compound	space group	case	method	remark	result	observed
Au2 Mn1 Zn1	Fm$\bar{3}$m, no. 225	(110) slab, 8.9 Å film	PBEsol+DMFT	-	largest lasting moment of a d shell in the paramagnet 3.897 μB; largest instantaneous moment of a d shell 3.958 μB	-
Se2 Sn1	R$\bar{3}$m, no. 166	2D sheet, 1 layer	LDA	-	electron affinity 5.48 eV	Se2 Sn1 (P-3m1): electron affinity 5.18 eV (n-type)
O8 W2 Zr1	Pmn2$_{1}$, no. 31	neutral W$_\text{Zr}$ center, 44-atom cell	MS-PBEl	-	net spin moment of the cell 2.002 μB; largest spin moment on one atom 1.276 μB	-
Al2 As3 In2 N1	Amm2, no. 38	neutral V$_\text{Al}$ center, 32-atom cell	r²SCAN	-	density of states within about 0.4 eV of the Fermi level 0.285 states/eV per atom	-
Ir1 Rh1 W1	P2$_{1}$/m, no. 11	(010) slab, 4.3 Å film	HISS	-	theoretical band gap 0.00 eV	-
BaZn2Sb2	P4/nmm	(100) surface, 12.6 Å film	r²SCAN	doubtful	density of states within about 0.2 eV of the Fermi level 0.340 states/eV per atom	-
Al1 Ga6 In1 Sb8	Fmm2, no. 42	far pair	LAK	-	theoretical widest gap near the Fermi level 0.687 eV; theoretical gap between filled and empty levels 0.687 eV	-
KNa2VSe4	-	(100) film, about 11 Å thick (on the ordered crystal's own axes), with Te for the outermost Se	GGA-PBEsol	-	mean distance to the nearest neighbour 2.591 Å; height between the outermost atoms 10.79 Å; distance from a replaced site to the nearest atom of the rest of the film 2.470 Å	-
Hg2ZnTe3	P3m1	-	r²SCAN	-	lattice constant a 4.536 Å; lattice constant c 11.15 Å	-
Fe4 Ga1 Hf5	P4/mmm, no. 123	(101) slab, 9.2 Å film	PET-OMat-S (machine-learned potential)	-	surface energy 2.17 J/m²	-
Ba1 F4 H2 O2 Te1	Pmn2$_{1}$, no. 31	Bi$_\text{Te}$ center, 1 in 4	r2SCAN+D3(BJ)	-	net spin moment of the cell 1 μB; largest spin moment on one atom 0.157 μB	-
Ba2Sr2Ir2O9	P-3m1	-	HSE	-	magnetic moment 0.27 μB per atom	-
Cl6 Li1 Na2 Sc1	R3, no. 146	neutral Li$_\text{Sc}$ center, 40-atom cell	r²SCAN	-	mean outward shift of the defect site's first shell of neighbours -0.008 Å; largest shift of a host atom 1.760 Å	-
Bi4 Sc5 Te1	I4/mmm, no. 139	-	PET-OMat-S (machine-learned potential)	-	volume 27.2 Å³ per atom	-
FeNiAu2	P4mm	neutral Ni vacancy, 32-atom cell	PBEsol+DMFT	-	largest lasting moment of a d shell in the paramagnet 2.655 μB; largest instantaneous moment of a d shell 2.819 μB	-
Cl6 Cs2 Ru1	Fm$\bar{3}$m, no. 225	(110) slab, 10.7 Å film	r2SCAN+D3(BJ)	-	magnetic moment 0.22 μB per atom	-